Computed values

Q: What does DFT-LDA give for polar orthorhombic (Pca21) HfO2 ((111) film at 0% biaxial strain) (remark: not checked against measurements)?
A: The mean static dielectric constant at fixed strain is 21.1, the static dielectric constant perpendicular to the film plane at constant strain is 21.2, the tr(ε_∞)/3 is 5.16, the ε_aa(0) at fixed strain, a being the long axis is 19.0, the clamped static relative permittivity along b is 23.5 and the ε_c at fixed strain (static, polar axis) is 20.8.

Q: What does harmonic transition-state theory on optB88-vdW//rev-vdW-DF2 give for splitting of chemisorbed CH3CCH into adsorbed CH3CC and a hydrogen adatom on Si-terminated TaSi2(10-12) (remark: the same calculation in rev-vdW-DF2 missed its lab check on barriers; the surface itself rearranges)?
A: The log10 k_f(200 °C) in s⁻¹ is 4.1, the log10 k_f(300 °C) in s⁻¹ is 5.8, the log10 k_f(400 °C) in s⁻¹ is 7.0, the log10 of the reverse reaction rate per site in s⁻¹ at unit coverages and 300 °C is 4.5 and the log10 of the probability of reaction per surface impingement from the gas at 300 °C is 0.0.

Task: estimate the r2SCAN+rVV10 result for a Hf atom (in a molecule with no bond to the surface; bonded to O and 11 C) of intact adsorbed Hf(MeCp)2Me(OMe) on CH3-terminated amorphous SiO2 (4.1 Si-CH3 nm⁻²) (coverage 0.69 per nm²) (remark: one small patch, and a learned potential made the glass).
Answer: bond length d(Hf-O) 1.95 Å, d_min(Hf–C) 2.25 Å, longest Hf–C bond length 2.56 Å and vertical position with respect to the top non-H surface atom prior to adsorption 2.6 Å

Task: estimate the r2SCAN-D4//ωB97X-D3(BJ) result for the gas-phase ion-pair formation e⁻ + HCOOMe → OCH3⁻ + HCO⁺ + e⁻ (parent molecule: methyl formate) (remark: not checked against measurements).
Answer: minimum energy thermochemically required for the reaction at 0 K 11.10 eV

Task: estimate the rev-vdW-DF2//r2SCAN+rVV10 result for the etch step (*Si)2SiF2 + HF(g) + NH3(g) → (*Si)SiF3 + *SiH + NH3(g) (HF breaking the Si-Si back bond, with NH3 as the proton's relay; once the site has reacted with 1 HF) on Si(111), with one H on each top Si atom (1.15 nm² cell) (remark: r2SCAN+rVV10 missed its lab check on barriers).
Answer: E_a (relative to an intermediate) 0.79 eV, TS energy relative to separated reactants -0.19 eV, barrier for the reverse step, starting from the adsorbed products 1.06 eV and effective activation energy E_a,eff (largest uphill climb from any state to a later one, desorption included) 0.79 eV

Task: estimate the LAK on r2SCAN geometries result for a Zn atom (bonded to 4 O; 3.88 Å from the defect) at an O vacancy holding two H (charge 0; as two H on metals; the missing O was bonded to 1 In, 1 Ga and 1 Zn; nearest metals Zn at 1.9 Å, Ga at 1.9 Å, In at 2.3 Å, Zn at 3.4 Å and Zn at 3.5 Å) in amorphous oxide with a metal composition of In:Ga:Zn = 5:1:6 (remark: such values missed their lab check; a learned potential made the glass).
Answer: ⁶⁷Zn quadrupolar coupling constant C_Q 35.3 MHz

Q: What does r²SCAN give for sigma-9 (114)[1-10] symmetric tilt grain boundary in bcc W containing H (one solute atom per 0.85 nm²) (remark: this method missed its lab check)?
A: The minimum segregation energy over all sites, relative to an interstitial site in bulk W (negative if bound) is -1.07 eV.

Q: What does CCSD(T)//ωB97X-D3(BJ) give for the electron-attachment-induced cleavage of vapor-phase SnF2(NH2) into neutral SnF(NH2) and the atomic fluorine anion (remark: not checked against measurements)?
A: The minimum energy thermochemically required for the reaction at 0 K is -0.44 eV.

Q: What does r2SCAN+rVV10 give for the reaction SiH2* → Si* + H2(g) (elimination from an adsorbed fragment; the group's H leaves with one of its own H atoms) bridging neighbouring atoms of two dimers in one row (Ge and Ge) on otherwise H-covered Ge(001) with a (2×1) reconstruction (2.56 nm² cell) (remark: not checked against measurements)?
A: The E_act is 1.96 eV and the ΔE‡_rev (adsorbed products) is 0.72 eV.

Q: What does LAK on r2SCAN geometries give for an O atom (bonded to 1 Ga and 2 Zn at 1.85 to 2.00 Å) in amorphous In-Ga-Zn oxide (In:Ga:Zn = 2:1:1) (defect-free, quenched sample 2) (remark: such values missed their lab check; a learned potential made the glass)?
A: The ¹⁷O C_Q is 5.36 MHz.

Task: estimate the r²SCAN result for a single C atom inserted into amorphous Ta4N5 (in one cell, at the most stable site, with nearby atoms Ta 2.10, Ta 2.15, Ta 2.19, Ta 2.22, Ta 2.26 Å away, without zero-point energy) (remark: not checked against measurements; the glass itself settled at a site, which makes this unsure; a learned potential made the glass).
Answer: solution energy at the most stable site (per atom, from diamond) 0.37 eV

Task: estimate the HSE06-D3(BJ) on r2SCAN+rVV10 geometries result for monolayer WS2 on a polar monolayer of CuInP2S6 (2×2 on 1×1 cells, the polar layer strained to fit, as the polar layer's dipole switches from away from WS2 to toward it) (remark: not checked against measurements; probably too large, from the D3 term).
Answer: energy change ΔE -3.95 meV Å⁻²

Task: estimate the RPBE result for Cl substituting for Si at the coincidence interface of Si-terminated CoSi2(111) with bcc Ta(110) (one solute atom per 1.22 nm², matched at 5:8 surface cells, rotated by 24.7°, Ta strained by 0.5% and -1.5%) (remark: the same calculation in r2SCAN missed its lab check; an idealized interface, with no sites tried inside the Ta; the conductor would break within itself first).
Answer: Rice-Wang ΔW_sep per solute, solute retained on the cleaved Ta surface (< 0 embrittling) -3.88 eV

Task: estimate the harmonic transition-state theory on optB88-vdW//rev-vdW-DF2 result for the reaction CoH(PF3)2* → Co(PF3)2* + H* on Co/Si-terminated CoSi(100) (remark: the same calculation in rev-vdW-DF2 missed its lab check on barriers; a bond is so stretched that an adsorbate may be little more than its pieces).
Answer: log10 of the reverse reaction rate per site in s⁻¹ at unit coverages and 300 °C 11.2

Q: What does PBE0-D3(BJ)//ωB97X-D3(BJ) give for the gas-phase dissociative ionization e⁻ + AlMe(OH2) → AlMe + H2O⁺ + 2 e⁻ (remark: not checked against measurements)?
A: The minimum energy thermochemically required for the reaction at 0 K is 12.71 eV.

Q: What does HSE06 on r2SCAN+rVV10 geometries give for polar o-Hf0.5Zr0.5O2 with 6.25% of the cations replaced by Sc and 1.56% of the O sites left vacant as compensation ((111) film at -3% biaxial strain, one quasi-random Hf15Zr15Sc2O63 cell, uniform polarization reversal with oxygen crossing the cation planes, through Pbcm)?
A: The calculated energy gap (at the transition state) is 4.59 eV.

Q: What does rev-vdW-DF2 give for Si2H6 adsorbed on Si-terminated HfSi(210) (axes b < c < a) (remark: this method missed its lab check on binding energies)?
A: The harmonic Gibbs free energy of adsorption at 10 Pa and 200 °C is -0.40 eV, the harmonic Gibbs free energy of adsorption at 10 Pa and 300 °C is -0.13 eV and the harmonic Gibbs free energy of adsorption at 10 Pa and 400 °C is 0.14 eV.

Task: estimate the LAK on r2SCAN geometries result for a Zn atom (bonded to 5 O; 2.88 Å from the defect) at interstitial H (charge +1; as a hydroxyl; nearest metals Ga at 2.4 Å, Zn at 2.7 Å, Zn at 2.9 Å, Zn at 2.9 Å and Ga at 3.1 Å) in amorphous InGaZnO4 with a low mass density of 5.24 g cm⁻³ (remark: such values missed their lab check; a learned potential made the glass).
Answer: ⁶⁷Zn quadrupolar coupling constant C_Q 27.3 MHz

Task: estimate the HSE06 on r2SCAN geometries result for Si3Ge (P-4m2) with B on 4.17% of the Si sites (1.5×10²¹ cm⁻³) (ordered alloy, periodic array of neutral dopants, site beside 4 Si, at the undoped r2SCAN lattice, site symmetry -42m, no spin-orbit coupling) (remark: not checked against measurements; another form is close in energy, and other methods may prefer it).
Answer: Fermi level position below the valence band maximum of the undoped host at the same hole concentration with a jellium background 0.434 eV

Task: estimate the ωB97M(2)//PBE0-D3(BJ) result for the gas-phase reaction Sn(OtBu)4 → Sn(OtBu)3 + OtBu (remark: not checked against measurements).
Answer: bond dissociation energy at 298 K (as an enthalpy) 338.0 kJ mol⁻¹

Task: estimate the r²SCAN result for an O atom (bonded to 2 In and 1 Zn at 2.05 to 2.14 Å) in amorphous InZnO_x (In/Zn = 1/1) (defect-free, quenched sample 1) (remark: such values missed their lab check; a learned potential made the glass).
Answer: ¹⁷O C_Q 5.13 MHz and η_Q 0.20

Task: estimate the r2SCAN+rVV10 result for SiHCl3 adsorbed on amorphous Al2O3 with 7.2 OH per nm² (coverage 0.90 per nm², reacted: split into SiOH2Cl2 (with OH from the surface, unbound) and Cl (on Al), 1 Si-Cl bond opened) (remark: not checked against measurements; one small patch, and a learned potential made the glass; the surface is metastable, as it has a lower form; other products may be lower).
Answer: reactive adsorption energy from the gas (negative if exothermic) -1.44 eV

Task: estimate the r2SCAN+rVV10 result for tetragonal (P42/nmc) Hf0.5Zr0.5O2 with Sb on 6.25% of the cation sites and compensating vacancies on 1.56% of the O sites (stress-free, one quasi-random Hf15Zr15Sb2O63 cell) (remark: the tetragonal cell is distorted, and is tetragonal only on average).
Answer: theoretical density 8.142 g/cc and effective polar phonon frequency 232 cm⁻¹

Q: What does rev-vdW-DF2 give for an ordered monolayer of the thiol C8H18S (R-SH → RS* + ½ H2, R = octyl) on bare Rh(111) surface (remark: not checked against measurements; a small difference, which magnifies errors)?
A: The differential reaction energy per molecule from 4.02 to 4.60 molecules/nm² (negative = favorable) is -2.1 eV and the differential reaction energy per molecule from 4.60 to 5.36 molecules/nm² (negative = favorable) is -1.6 eV.